Task: estimate the AM05 result for the neutral Se_Hg defect (site 3 of 3) in trigonal Cd2Hg3ZnSe6 (P3m1) (36-atom supercell, elemental reference states) (remark: doubtful: it includes the strain energy of another functional's geometry).
Answer: defect formation enthalpy ΔHf 1.74 eV

Task: estimate the PET-OMAD-S (machine-learned potential) result for the neutral Bi_i defect in tetragonal LaSnBi2 (P4/mmm) (32-atom supercell, elemental reference states).
Answer: defect formation enthalpy ΔHf 2.12 eV

Q: What does HSE06 give for the neutral N_i defect in tetragonal SrAgSi (I-4m2) (30-atom supercell, elemental reference states) (remark: doubtful: it includes the strain energy of another functional's geometry)?
A: The defect formation enthalpy ΔHf is -0.90 eV.

Q: What does r2SCAN+D3(BJ)-ATM give for a neutral Ti-on-Al antisite (site 1 of 3) in Ti2Cu3Al3 (Pmmm) (32-atom cell, from the pure elements)?
A: The defect formation enthalpy ΔHf is 0.94 eV.

Q: What does WC give for the neutral V_In defect in monoclinic Sr2LaInTe4 (P2/m) (32-atom supercell, elemental reference states) (remark: doubtful: it includes the strain energy of another functional's geometry)?
A: The defect formation enthalpy ΔHf is 1.02 eV.

Q: What does LDA give for the neutral Cd_Hg defect (next to 3 S and 1 Te) in rhombohedral CdHgSTe (R3m) (32-atom supercell, elemental reference states) (remark: doubtful: it includes the strain energy of another functional's geometry)?
A: The defect formation enthalpy ΔHf is -0.66 eV.

Task: estimate the PBEsol result for a neutral Mg-on-Sc antisite in MgScAu2 (P63/mmc) (32-atom cell, from the pure elements).
Answer: defect formation enthalpy ΔHf 0.84 eV

Q: What does PBEsol give for the neutral Vac_Sr defect in monoclinic SrAlVO5 (C2/c) (32-atom supercell, elemental reference states)?
A: The defect formation enthalpy ΔHf is 9.14 eV.